Calculated properties

Q: What does PBEsol give for LiNbO3-type manganese metastannate ((0001) plane strained biaxially by +2%)?
A: The net magnetic moment μ is 0.00 μB/atom.